DFT results

crystal  symmetry  functional  result
yttrium trifluoride  P-3c1, No. 165  GW (G0W0@r2SCAN)  theoretical VBM–CBM gap 12.07 eV
Ti₁₁O₁₈ (titanium oxide)  P1, No. 1  r2SCAN+U  E_f -3.17 eV/atom
Fr₂PuO₂Br₄  P2₁/c, No. 14  r2SCAN+U  Pu 6d PDOS per atom integrated over occupied states 1.7; plutonium 6d band centre (filled states only, valence band top at zero) -3.00 eV; Pu 5f PDOS per atom integrated over occupied states 4.9; plutonium 5f band centre (filled states only, valence band top at zero) -2.27 eV; O 2p PDOS per atom integrated over occupied states 4.1; oxygen 2p band centre (filled states only, valence band top at zero) -3.71 eV
CrO(PO₄)  Pnma, No. 62  r2SCAN+U  average Bader volume per Cr atom 6.8 Å3; average Bader volume per P atom 2.8 Å3; average Bader volume per O atom 14.9 Å3